First-principles data

La8As3TeSe4 [R-3m] by r2SCAN+rVV10 => interband ε$_{2}$ at 0.5 eV 24, interband ε$_{2}$ at 0.75 eV 5.6, interband ε$_{2}$ at 1 eV 2.1, interband ε$_{2}$ at 1.25 eV 1.2, interband ε$_{2}$ at 1.5 eV 0.91, interband ε$_{2}$ at 2 eV 1.4